Calculated properties

With HSE06, we obtain for the (101) surface of Rh5Ni4 (I4/mmm) (6.6 Å film) (remark: doubtful: it includes the strain energy of another functional's geometry) a γ_surf of 1.9 J m-2.